DFT results

## gallium antimonide (GaSb) in F-43m, shear plane (110), shear direction [1-10], remaining stresses zero
RPBE results
true shear stress (at 1.4% shear strain): 0.28 GPa
true shear stress (at 3.5% shear strain): 0.71 GPa
true shear stress (at 7% shear strain): 1.40 GPa
true shear stress (at 10.5% shear strain): 2.03 GPa
true shear stress (at 14% shear strain): 2.61 GPa
true shear stress (at 17.5% shear strain): 3.09 GPa

## iridium oxide (IrO2) in P4_2/mnm, rutile-type structure, shear on (110) along [001], other stresses relaxed
DFT-PBEsol results
true shear stress (at 21% shear strain): 22.6 GPa
true shear stress (at 24.5% shear strain): 25.9 GPa
true shear stress (at 28% shear strain): 28.9 GPa